First-principles data

* amorphous In-Ga oxide (In:Ga = 1:1), O atom (bonded to 1 In and 2 Ga at 1.85 to 2.11 Å), defect-free, quenched sample 4: LAK on r2SCAN geometries (remark: such values missed their lab check; a learned potential made the glass) electric quadrupole coupling constant C_Q of the O-17 nucleus 5.35 MHz
* Ru (P63/mmc), randomly placed interstitial C atoms, 6.2 per 100 lattice sites: LDA on PBEsol geometries electronic density of states at the Fermi energy, N(E_F) 0.77 states/(eV atom)
* otherwise H-covered GaN(0001), reaction GaCH3(g) + NH2* → NH(GaH(CH3))* (insertion in a surface bond) at a surface Ga atom, H on three top atoms in four, a neighbouring Ga bears H, 1.05 nm² cell: ωB97M-V//r2SCAN+rVV10 (remark: not checked against measurements; a higher saddle may lie on the way; the surface rearranged as it relaxed) barrier height referenced to the adsorbed state 2.89 eV, transition-state energy relative to the separated reactants 0.04 eV, reverse barrier 1.94 eV
* reduced-density amorphous InGaZnO4 (ρ = 5.24 g cm⁻³), O atom (bonded to 1 In and 2 Zn at 1.91 to 2.05 Å), sample 1, generated by quenching, no defect introduced: LAK on r2SCAN geometries (remark: such values missed their lab check; a learned potential made the glass; the sign means little, as η is near 1) electric quadrupole coupling constant C_Q of the O-17 nucleus -4.02 MHz
* β-Si3N4 (No. 176), B on the N site (B_N), at the 2c position, 3 × Si at ⟨d⟩ = 1.73 Å: DD-RSH-CAM ZPL (h⁺ capture at q = -1) 4.33 eV, relaxation energy for hole capture in charge state -1 0.99 eV, ⟨ħω⟩ (h⁺ capture, initial q = -1) 74 meV, lower bound to the Huang-Rhys S factor for hole capture at a centre in charge state -1 13.3, classical NMP hole-capture barrier (initial charge state -1) 2.83 eV, photoluminescence peak energy for radiative recombination of a valence-band hole with the defect in charge state -1 3.34 eV
* gaseous SiH(SH), name: hydrido(sulfanyl)silicon: ωB97M-V without VV10//ωB97X-D3(BJ) (remark: not checked against measurements) orientationally averaged static electronic polarizability 8.27 Å^3
* Ga_Al near the a-Al2O3/a-InGaZn4O7 interface, a-InGaZn4O7 side, 0.1 Å from interface 1, site with 5 O nearest neighbors: HSE06 hybrid DFT (remark: one site in one model) total spin magnetisation in charge state 0 0.00 μB, Ga–O bond length, the shortest bond of the Ga atom, in charge state 0 1.832 Å, q_IAO(Ga), charge state 0 1.09 e
* Rh3Y2Ge (No. 166): r2SCAN + Boltzmann transport (remark: this method missed its lab check) phonon-limited electrical resistivity along a at 295 K 40.1 uOhm cm, c-axis phonon-limited resistivity at 295 K 16.2 uOhm cm, ρ_ph,avg at 295 K (average over directions) 26.9 uOhm cm
* NiMgGe (No. 62), crystal structure from r2SCAN, cell edges b, a, c in order of increasing length: r2SCAN + Boltzmann transport with a constant relaxation time (remark: this method missed its lab check on Hall coefficients for a constant mean free path; the mean Hall coefficient's sign depends on the scattering that is assumed; so anisotropic that a polycrystal's value can lie far from the mean) ordinary Hall coefficient R_0 at 295 K in a weak field parallel to a (negative for electron-like carriers) 2.30 ×10⁻¹⁰ m³/C, normal Hall coefficient at 295 K (low field along b, negative for n-type conduction) 0.902 ×10⁻¹⁰ m³/C, ordinary Hall coefficient R_0 in the low-field limit (T = 295 K, H ∥ c, negative for electrons) 1.80 ×10⁻¹⁰ m³/C, ordinary Hall coefficient R_0 in the weak-field limit at 295 K, averaged over directions (negative for electron-like carriers) 1.67 ×10⁻¹⁰ m³/C
* N vacancy in a stack of monoclinic HfO2(010) between TiN(001) electrodes with 3.7 more O per nm², electrode surface layer at interface 1, local coordination 5×Ti, areal concentration 9.4×10¹³ cm⁻²: LAK (remark: one site in one model; not checked against measurements) formation energy at the Fermi energy of the electrode, using the N2 molecule as the chemical potential reference 2.69 eV
* anatase-type TiO2 with Zr occupying 1 of the Ti sites in 8 formula units, film with 0% equibiaxial strain in the (001) plane, P-42m symmetry, undistorted anatase axes ordered a ≤ b: DFT-LDA (remark: the same calculation in r2SCAN+rVV10 missed its lab check; r2SCAN+rVV10 missed a lab check of how strain shifts anatase's soft mode) frequency of the a-polarised soft phonon 108 cm⁻¹, frequency of the b-polarised soft phonon 108 cm⁻¹, soft-mode wavenumber along c 309 cm⁻¹, soft-mode share of the a-axis lattice permittivity 0.19, proportion of the ionic dielectric response along b arising from the soft phonon 0.19, fractional soft-mode contribution to ε_ion along c 0.42
* MoP (No. 187), freestanding 1.12 nm (10-10) film, 8 atomic layers thick, inequivalent surfaces, P-terminated top covered by an ordered fluorine overlayer at 9.7 atoms nm⁻²: r2SCAN meta-GGA DOS at E_F per conductor atom 0.529 states/(eV atom)